{"compound": "C", "space_group": "Fd-3m", "system": "Ge on C's site next to N on C's site, charge 0, spin 1/2, about Cs symmetry, nucleus: C with 4 C at 1.53 to 1.55 Å, 2.34 Å from the atom with the most spin, mean of 2 alike", "method": "DFT-HSE06", "smallest-magnitude principal component of the carbon-13 HFC tensor [MHz]": 37.3, "¹³C hyperfine principal value A2 (intermediate in magnitude) [MHz]": 37.6, "largest-magnitude principal value of the ¹³C hyperfine tensor [MHz]": 47.6, "core contribution to A_iso(¹³C) [MHz]": -2.45}